First-principles data

Ga2Ca3Ge4 (C2/m); PBEsol; lowest zone-centre optic mode frequency (negative when imaginary): 55.99 cm⁻¹
In4Se3S (Pm); PET-MAD-S 1.6+D3(BJ) (machine-learned potential); lowest zone-centre optic mode frequency (negative when imaginary): 37.52 cm⁻¹
Mn2SrC2 (I4/mmm); PBEsol (remark: doubtful: it relaxed to a cell whose proportions differ from the given one's by over 8%); lowest zone-centre optic mode frequency (negative when imaginary): 99.32 cm⁻¹
MgLa2Y (P4mm); PBEsol; lowest zone-centre optic mode frequency (negative when imaginary): 66.37 cm⁻¹
ordered Sn0.5Ge3.5C (I-4m2); PBEsol; lowest zone-centre optic mode frequency (negative when imaginary): 30.64 cm⁻¹
MgLaPd2Zn (I-4m2); PBEsol; lowest zone-centre optic mode frequency (negative when imaginary): 86.29 cm⁻¹
Mg3Rh2NiIn3 (P-62m); SevenNet-l3i5 (machine-learned potential); lowest zone-centre optic mode frequency (negative when imaginary): 68.86 cm⁻¹
IrMgP (P21/c); PET-MAD-S 1.6 (machine-learned potential); lowest zone-centre optic mode frequency (negative when imaginary): 91.53 cm⁻¹
Ga2Ni3Sc (P63/mmc); PBEsol; lowest zone-centre optic mode frequency (negative when imaginary): 76.70 cm⁻¹
RhNaRb2Br6 (P-3m1); PET-MAD-S 1.6 (machine-learned potential); lowest zone-centre optic mode frequency (negative when imaginary): 18.05 cm⁻¹
MgCdSeTe (R3m); PET-MAD-S 1.6 (machine-learned potential); lowest zone-centre optic mode frequency (negative when imaginary): 44.61 cm⁻¹
Ni2Zr3Sc2 (C2/m); PET-OMat-S (machine-learned potential); lowest zone-centre optic mode frequency (negative when imaginary): 73.15 cm⁻¹
Ta2TiGe2 (P4/mbm); PET-MAD-S 1.6 (machine-learned potential); lowest zone-centre optic mode frequency (negative when imaginary): 96.95 cm⁻¹
La2AgSi3 (P-6m2); MACE-MPA-0 (machine-learned potential); lowest zone-centre optic mode frequency (negative when imaginary): 85.56 cm⁻¹
Hf6C5O (C2/m); SevenNet-0 (machine-learned potential); lowest zone-centre optic mode frequency (negative when imaginary): 102.5 cm⁻¹
TaCoNiAl (F-43m); SevenNet-l3i5 (machine-learned potential); lowest zone-centre optic mode frequency (negative when imaginary): -61.34 cm⁻¹
Cu4As (I4/m); PBEsol; lowest zone-centre optic mode frequency (negative when imaginary): 117.8 cm⁻¹
Ni7Pd5 (C2/m); PBEsol; lowest zone-centre optic mode frequency (negative when imaginary): 66.65 cm⁻¹
ordered InAs0.6Sb0.4 (C2/m); MACE-MPA-0 (machine-learned potential); lowest zone-centre optic mode frequency (negative when imaginary): 22.39 cm⁻¹
Ni5Pd2Pt2 (C2/m); EAM (force field); lowest zone-centre optic mode frequency (negative when imaginary): 84.31 cm⁻¹
Pd2BaGeAs (I4/mmm); PET-OMAD-S (machine-learned potential); lowest zone-centre optic mode frequency (negative when imaginary): 64.06 cm⁻¹
Mg6SSe5 (C2/m); PBEsol; lowest zone-centre optic mode frequency (negative when imaginary): 104.2 cm⁻¹
TaNb3Ru4 (P4/mmm); PBEsol; lowest zone-centre optic mode frequency (negative when imaginary): 52.43 cm⁻¹
NiTi4Ge3 (I4/mcm); PET-OMat-S (machine-learned potential); lowest zone-centre optic mode frequency (negative when imaginary): 96.12 cm⁻¹
CuNi8Co4 (C2/m); PET-OMat-S (machine-learned potential); lowest zone-centre optic mode frequency (negative when imaginary): 91.30 cm⁻¹
MnFe2Ni (R-3m); PET-OMat-S (machine-learned potential); lowest zone-centre optic mode frequency (negative when imaginary): 105.7 cm⁻¹
AgAuSc (I4mm); PET-OMat-S (machine-learned potential); lowest zone-centre optic mode frequency (negative when imaginary): 103.4 cm⁻¹
BaLi2GeO4 (I-42m); SevenNet-0 (machine-learned potential); lowest zone-centre optic mode frequency (negative when imaginary): 127.9 cm⁻¹
SnTi2O6 (P-31m); PBEsol; lowest zone-centre optic mode frequency (negative when imaginary): 26.25 cm⁻¹
GaAl4N5 (I4/m); PBEsol; lowest zone-centre optic mode frequency (negative when imaginary): 238.1 cm⁻¹
NiMg4O5 (C2/m); rigid-ion Morse (force field); lowest zone-centre optic mode frequency (negative when imaginary): 174.8 cm⁻¹
Cu2Pd6Ge (C2/m); PBEsol; lowest zone-centre optic mode frequency (negative when imaginary): 57.23 cm⁻¹